Simulation summary

optB88-vdW//rev-vdW-DF2 predicts that the reaction Ir(C2H4)2(Cp)* → Ir(C2H4)(Cp)* + C2H4* on Ir(111) precovered with 7.4 O per nm² (simulation cell of 1.61 nm² in the surface plane) (remark: the same calculation in rev-vdW-DF2 missed its lab check on clean surfaces' barriers; the barrier may be far too high, as the path may not begin at the reactant's lowest pose; DFT didn't follow the whole path; the clean surface's value is doubtful) has a ΔE_a,app (covered − clean), with gas-phase reference states of -0.43 eV. LAK on r2SCAN geometries predicts that an O atom (bonded to 1 In and 2 Ga; 2.96 Å from the defect) at an O vacancy holding two H (charge +2; as one H on metal and a hydroxyl; the missing O was bonded to 2 In and 1 Ga; nearest metals Ga at 1.9 Å, In at 2.7 Å, Ga at 3.0 Å, Ga at 3.2 Å and In at 3.4 Å) in a-In-Ga-O (cation ratio In:Ga = 1:2) (remark: such values missed their lab check; a learned potential made the glass) has a ¹⁷O NMR quadrupolar coupling parameter C_Q of 5.30 MHz. DD-RSH-CAM gives Sr on Si's site in ZrSiO4 [I41/amd] a (0/2-) thermodynamic transition level above the valence band edge of 3.58 eV and a (0/2-) thermodynamic transition level below the conduction band edge of 4.42 eV. r2SCAN with semicore states predicts that an In atom (bonded to 6 O at 2.16 to 2.27 Å) in a-In-Ga-O (cation ratio In:Ga = 3:1) (sample 8, generated by quenching, no defect introduced) (remark: such values missed their lab check, which had only other elements; a learned potential made the glass) has a nuclear quadrupole interaction constant C_Q(¹¹⁵In) of 122 MHz. B3LYP-D4/C-PCM predicts that the first transition state in the aqueous oxidation of the Si-Ge bond of SiH(OH)2-GeH3 (a cluster model of SiGe) by H2O2 with HCl (3 further explicit waters, etchant at 1 mol/L, its parts already together, multistep oxidation; at this point: Si-O forms and H transfer) has a Si(central)–Ge(leaving) bond length of 2.393 Å, a magnitude of the imaginary wavenumber of 376 1/cm, a length of the partially formed Si-O bond of 2.185 Å and an angle between the forming bond and the leaving-group bond of 84 degrees. ωB97M(2) with measured sublimation enthalpies predicts that the reaction Al(CH3CH(CH2)CH3)3(g) + 1/4 [CuCl]4(g) → Cu(s) + Al(CH3CH(CH2)CH3)2Cl(g) + CH3C(CH2)CH3(g) + 1/2 H2(g) (remark: the same calculation in ωB97M-V missed its lab check) has an enthalpy of reaction at 298 K of -0.32 eV. r2SCAN+rVV10 predicts that the band of the rock of CH3 bonded to Si (the highest in wavenumber of 3 such; 3 modes per cell) at the reacting site after the step O-H* + SiMe3(NMe2) → O-SiMe3* + HNMe2 on a-InGaZnO4 (6.9 OH/nm²) (lateral cell size 1.2 nm²) (remark: such values missed their lab check in r2SCAN+rVV10; one small patch, and a learned potential made the glass; the product may have lower forms) has a lowest harmonic frequency in the band of 842 1/cm, a highest harmonic normal-mode frequency within the band of 855 1/cm, a vibrational wavenumber (harmonic, probing field normal to the surface) of 852 1/cm and a harmonic vibrational wavenumber for polarisation in the surface plane of 847 1/cm. HSE06-D3(BJ)//r2SCAN+rVV10 gives the reaction N-H* + Ga(NMe2)3 → N-Ga(NMe2)2* + HNMe2 (first ligand exchange) on GaN(10-10) with Ga-NH2 and N-H surface groups, one on each top Ga and N atom (0.99 nm² slab cell) (remark: not checked against measurements) an adsorption energy prior to reaction, negative for binding of -1.40 eV, an overall reaction energy, from separated reactants to separated products of 0.45 eV, a best-site reaction energy including product desorption, from separated reactants to separated products (best of the sites found) of -1.33 eV, a ΔE_rxn from the separated reactants to the adsorbed products, prior to desorption of -0.87 eV and an E_des of the gaseous product of 1.32 eV. r2SCAN+rVV10 gives a single P adatom on Mo(100) (remark: not checked against measurements; the slab's magnetism may be an artefact) an energy of adsorption from the free atom (negative for stable adsorption) of -7.013 eV. r2SCAN+rVV10 predicts that a surface Hf atom (bonded to 6 O; 0.8 Å below the adsorbate-free surface's top heavy atom) beside intact adsorbed CO on clean monoclinic HfO2(001) surface (surface concentration Γ = 0.95 nm⁻²) (remark: the surface is metastable, as it has a lower form; a bond of the surface opens) has a smallest bonded Hf–O distance of 2.02 Å and a Hf-O bond length (max) of 2.29 Å. PBEsol on r2SCAN+rVV10 geometries predicts that BaZrO3 perovskite with 2 Bi on Ba sites and 1 barium vacancy per 8 f.u. (lowest-energy configuration found, zero stress, space group P4mm, pseudocubic axes with a ≤ b ≤ c) (remark: not checked against measurements) has a mean Born effective charge Z*_aa of Ba of 2.81 e, a mean Born effective charge Z*_bb of Ba of 2.81 e, a mean Ba Born charge Z* parallel to the c axis of 2.68 e, a mean Born effective charge Z*_aa of Bi of 4.41 e, a mean Born effective charge Z*_bb of Bi of 4.41 e and a mean Bi Born charge Z* parallel to the c axis of 2.67 e. DFT (LDA) predicts that layered hexagonal Al0.75Sc0.25N alloyed with Zn and Zr (2.08% and 2.08% of the cation sublattice, respectively), flat layers imposed (cell and ions relaxed to zero stress, single Al34Sc12ZrZnN48 SQS cell) (remark: the same calculation in HSE06 missed its lab check) has a calculated band gap (counting any defect levels) of 1.76 eV. PBEsol + Landauer transport gives Ag at the [1-10]-tilt Σ3 (112) coherent twin boundary in body-centered cubic W (sitting substitutionally on W positions, solute excess counted as 8.13 solute atoms per nm²) (remark: the same calculation in r2SCAN missed its lab check on pure metals' clean boundaries; the solute changed the boundary's structure; may not be converged) an increase in resistance-area product over the clean boundary of 0.449 fΩ m², a RA of 1.41 fΩ m², a mean electron reflectance of 56.6 % and a specific Landauer conductance (per unit area) of 0.4003 ×10¹⁵ S/m². r2SCAN+rVV10 predicts that H adatom on free-standing monolayer TiS3 (remark: depends on the cell's size; a carrier spreads over the cell; the same atoms are lower as another defect; such values missed their lab check) has a (+/0) thermodynamic transition level above the valence band edge of 0.23 eV, a (+/0) thermodynamic transition level below the conduction band edge of 0.29 eV and an ε(+1/0) − E_vac of -5.36 eV. DFT (r2SCAN) predicts that RuSi [Pm-3m, no. 221] (under [111] uniaxial compressive stress) (remark: past the first instability in r2SCAN) has a Ru-Si bond length (most elongated or least shortened bond) under a compressive strain of 24% of 2.674 Å, a Ru-Si bond length (most elongated or least shortened bond) under a compressive strain of 26% of 2.698 Å, a Ru-Si bond length (most elongated or least shortened bond) under a compressive strain of 28% of 2.724 Å and a Ru-Si bond length (most elongated or least shortened bond) under a compressive strain of 30% of 2.755 Å. ωB97X-D3(BJ) gives the product complex of the gas-phase reaction CoCp2 + C6H5OH → Co(OC6H5)Cp + CpH (doublet; second reactant: a molecular model of a phenolic hydroxyl; surface modeled: an oxidised carbon mask, or a resist) an entropy change from the isolated reactants at 298 K and 1 bar of -173.8 J/(mol K), a sum of Hirshfeld atomic charges Σq over the fragment from reactant 1 of 0.27 e and a summed atomic spin populations Σρ_spin of the reactant 1 fragment of 0.94. LAK ΔSCF on r2SCAN geometries predicts that a random atom in amorphous In-Zn oxide (In:Zn = 5:1) (defect-free) (remark: not checked against measurements; a learned potential made the glass) has an average O 1s binding energy shift of 56 sites with respect to the O average in the defect-free film of -0.02 eV, an O 1s core-level shift (CLS) from the mean O 1s BE of the defect-free film, minimum across 56 sites of -0.77 eV, a XPS binding-energy shift of O 1s from the oxygen average in the defect-free film (highest value among 56 sites) of 0.58 eV, an O 1s binding energy shift scatter (1σ, 56 sites) of 0.31 eV, a ΔE_B(O 1s) averaged over the 3 sites with a first coordination shell of 2 In and 2 Zn, measured from the mean O value in the film without defects of -0.10 eV and a ΔE_B(O 1s) relative to the O average in the defect-free film (mean of the 17 sites coordinated to 3 In) of -0.17 eV. r2SCAN+rVV10//rev-vdW-DF2 predicts that Ni(CH2CHCH2)Cp adsorbed on Ni/Si-terminated NiSi(111) precovered with 1.7 CH2CHCH2 per nm² (simulation cell of 1.16 nm² in the surface plane) (remark: the same calculation in rev-vdW-DF2 missed its lab check on clean surfaces; it binds differently on the clean surface) has a change in adsorbate binding energy from the clean surface (positive = weakened, negative = strengthened) of 0.12 eV. r2SCAN+rVV10 gives the band of the rock of CH3 bonded to N (the 3rd highest in wavenumber of 3 such; 2 modes per cell) at the reacting site after the step SiMe3(NMe2) → SiMe3* + NMe2* on bare (010)-oriented β-Ga2O3 surface (lateral cell size 1.4 nm²) (remark: such values missed their lab check in r2SCAN+rVV10; the product may have lower forms) a lowest harmonic frequency in the band of 1129 1/cm and a highest harmonic normal-mode frequency within the band of 1134 1/cm. binary-encounter-Bethe (BEB) theory on G0W0 levels//ωB97X-D3(BJ) gives gaseous SiCl3(NCO) (name: trichloro(isocyanato)silane) (remark: not checked against measurements) a total ionization cross section at an incident electron energy of 100 eV of 16.0 Å², a total ionization cross section at an incident electron energy of 200 eV of 12.8 Å², a total ionization cross section at an incident electron energy of 500 eV of 7.50 Å² and a total ionization cross section at an incident electron energy of 1000 eV of 4.54 Å². B3LYP-D4/C-PCM gives the transition state in the aqueous cleavage of the Nb-N bond of NbO(OH)2-NHNbO(OH)2 (a cluster model of the oxidised surface of a nitride of Nb) by acid hydrolysis with H3O⁺ (3 further explicit waters, etchant at 1 mol/L, hydrolysis; at this point: Nb-N breaks) a Nb(central)–N(leaving) bond length of 3.192 Å and a magnitude of the imaginary wavenumber of 42 1/cm. DFT (r2SCAN) predicts that an O atom (bonded to 2 Ga and 1 Zn; to 3 Ga and 1 Zn without the defect; 3.80 Å from the defect) at an O vacancy holding two H (charge 0; as two H on metals; the missing O was bonded to 3 Ga; nearest metals Ga at 1.9 Å, Ga at 2.1 Å, Ga at 2.6 Å, Ga at 3.0 Å and Ga at 3.4 Å) in a-Ga-Zn-O (cation ratio Ga:Zn = 5:1) (remark: such values missed their lab check; a learned potential made the glass) has a ¹⁷O NMR quadrupolar coupling parameter C_Q of -2.80 MHz and a quadrupole asymmetry parameter η of 0.69. DD-r2SCAN + one-dimensional multiphonon theory with HSE06 coupling predicts that the complex formed by indium on a lattice site and gallium on a lattice site in diamond cubic Si (total spin moment of 0 μB in the 0 charge state and 1 μB in the -1 charge state) (remark: from an extrapolated curve; such values missed their lab check badly, and real capture can be far faster) has a direct nonradiative multiphonon electron capture cross section at room temperature, initial charge state 0 of 2e-17 cm². HSE06 ΔSCF on r2SCAN geometries gives a Ga atom (neighbours O at 1.89, 1.91, 1.94, 2.00 and 2.01 Å; nearest metal In at 3.11 Å) in amorphous In-Ga-Zn-O (In:Ga:Zn = 2:3:1) (sample 6, generated by quenching, no defect introduced) (remark: not checked against measurements; a learned potential made the glass) a XPS chemical shift ΔE_b of the Ga 2p level relative to its mean in the defect-free film of -0.13 eV. HISS predicts that interstitial H near the interface of pseudomorphic Ge on Si(001) (5.8 Å from interface 1 into the Ge, q = +1: bonded to 2 Ge, q = -1: bonded to 1 Ge) (remark: one site in one model; a metastable level in HSE06; a charge may be bound only by the small cell; the same calculation in HSE06 missed its lab check) has a thermodynamic transition level ε(+1/0) relative to the Ge valence band maximum of 0.45 eV. PBEsol on HSE06 geometries gives an O vacancy with added N (charge -1; 2.2 Å into the amorphous InGaZnO4 from the interface; nearest its centre are N at 0.0 Å, Ga at 1.9 Å and Zn at 2.0 Å) in a stack of amorphous InGaZnO4 capped with amorphous SiO2 (model no. 2) (remark: atoms' shifts narrowly missed their lab check; one small model of the interface; includes a wider rearrangement of the stack) a defect-induced O 1s core-level binding energy shift (initial-state approximation, single atom at 3.0 Å from the defect centre, lower-valued of 2 groups there) of -0.51 eV, an initial-state O 1s core-level shift (CLS) in binding energy due to the defect for a single atom at 3.0 Å from its centre (higher in value of 2 inequivalent sites there) of -0.14 eV, a defect-induced initial-state O 1s core-level shift for one atom 3.1 Å from the defect center of -0.33 eV, a defect-induced O 1s core-level binding energy shift (initial-state approximation, single atom at 3.2 Å from the defect centre, lower-valued of 2 groups there) of -0.40 eV, an initial-state O 1s core-level shift (CLS) in binding energy due to the defect for a single atom at 3.2 Å from its centre (higher in value of 2 inequivalent sites there) of -0.16 eV and a defect-induced initial-state Ga 2p core-level shift for one atom 3.3 Å from the defect center of -0.28 eV. DFT (r2SCAN) predicts that an O atom (neighbours Ga at 1.84 Å (which has 4 O), In at 2.11 Å (5 O), In at 2.17 Å (5 O); 2.37 Å from the defect) at an O vacancy holding one H (charge +1; as H on metal; the missing O was bonded to 1 In, 1 Ga and 2 Zn; nearest metals Zn at 1.8 Å, Zn at 1.9 Å, In at 2.2 Å, Ga at 2.3 Å and Zn at 3.4 Å) in amorphous In-Ga-Zn-O (In:Ga:Zn = 2:1:3) (remark: not checked against measurements; a learned potential made the glass; without the cell's charged background, about 0.2 eV higher per unit of positive charge; with the core hole its sign may differ) has an O 1s BE shift (initial state only) vs. mean O BE of the defect-free film of 0.23 eV and a defect-induced initial-state shift in the O 1s binding energy of the same atom of 0.77 eV. PW6B95-D3(BJ)//ωB97X-D3(BJ) predicts that the encounter complex for gas-phase conversion of NbHF4 and AlH3 into NbH2F3 and AlH2F by ligand exchange (total electron spin 0) (remark: not checked against measurements) has a ΔH_298 with respect to the isolated reactants of -100.3 kJ mol⁻¹. r2SCAN+rVV10 gives the band of the Si-O stretch of O bonded to Hf and Si (one mode per cell) at the reacting site before the step O-H* + O-Hf(OH)3* → (O)2Hf(OH)2* + H2O (earlier: HfCl4 binds at O-H and loses Cl as HCl, then H2O replaces the grafted group's Cl with OH, releasing HCl (three times)) on amorphous SiO2 with 4.1 OH per nm² (1.5 nm² cell) (remark: not checked against measurements; one small patch, and a learned potential made the glass) an out-of-plane IR intensity per cell of 250 km/mol. HSE06 on r2SCAN geometries predicts that an In atom (bonded to 6 O; 3.60 Å from the defect) at an O vacancy (charge 0; the missing O was bonded to 2 In and 2 Zn; nearest metals In at 1.7 Å, In at 2.0 Å, Zn at 2.1 Å, Zn at 2.5 Å and In at 3.6 Å) in a-In-Zn-O (cation ratio In:Zn = 1:1) (remark: such values missed their lab check, which had only other elements; a learned potential made the glass) has a nuclear quadrupole interaction constant C_Q(¹¹⁵In) of -212 MHz. HSE06 on r2SCAN geometries predicts that an O atom (bonded to 2 In, 1 Ga and 1 Zn; 2.73 Å from the defect) at an O vacancy holding one H (charge -1; as H on metal; the missing O was bonded to 1 In, 2 Ga and 1 Zn; nearest metals Zn at 2.1 Å, In at 2.2 Å, Ga at 2.2 Å, Ga at 2.8 Å and Zn at 3.1 Å) in amorphous In-Ga-Zn-O (In:Ga:Zn = 1:4:1) (remark: such values missed their lab check; a learned potential made the glass; it may ionize in a larger cell; metals trap two of the electrons, and in HSE06 such forms are almost never as stable as charge +1) has a ¹⁷O NMR quadrupolar coupling parameter C_Q of -2.15 MHz. DFT (r2SCAN) predicts that the recoil ejection of Br from the surface of initially bare Ge(100), with buckled dimers (p(2×2)), then modified (added Br: 4.7 per nm²) (kick along the outward normal to the Br atom, which has 1 Br-Ge bond to the surface and is outermost, 1.28 nm² cell at 0 K) has a bromine–germanium bond length to the surface before the kick of 2.32 Å and a pre-recoil Bader charge Q_B of the Br that receives the kick of -0.41 e.